DFT results

otherwise bare Ge(001)-(2×1), reaction SiCl3* → SiCl2* + Cl* (decomposition of an adsorbed fragment; the group's Cl moves to a surface Ge atom that is bonded to its site, and its Si atom bonds to a surface Ge atom that is bonded to its site) at neighbouring atoms of two dimers in one row (Ge-SiCl3 and Ge-Cl), 2.56 nm² cell; r²SCAN+rVV10 (remark: a state with two lone dangling bonds may have a lower, spin-polarized form); product-state bond length of the newly formed Cl–Ge bond 2.21 Å; product-state bond length of the newly formed Si–Ge bond 2.40 Å